DFT results

When NbV2Al (P4/mmm, no. 123) is calculated with DFT-r2SCAN, the average volume per atom is 16 Å3/atom.

When FeRh3Ga2 (P4/mmm, no. 123) is calculated with DFT-r2SCAN, the average volume per atom is 13 Å3/atom.

We ran r²SCAN+rVV10 on C18H17F3N2 (P-1, no. 2) and found that its average volume per atom is 10 Å3/atom.

When YPd2Bi (Pmmn) is calculated with DFT-r2SCAN, the average volume per atom is 20 Å3/atom.

When Sc2Zn3Ga4 (Cmce, no. 64) is calculated with DFT-r2SCAN, the average volume per atom is 17 Å3/atom.

When Na4NiRhO6 (C2, no. 5) is calculated with r²SCAN+U, the average volume per atom is 11 Å3/atom.

We ran DFT-r2SCAN on Ba2Mg17 (R-3m) and found that its average volume per atom is 27 Å3/atom.

When BaCu2Ga3 (Cmcm, no. 63) is calculated with DFT-r2SCAN, the average volume per atom is 19 Å3/atom.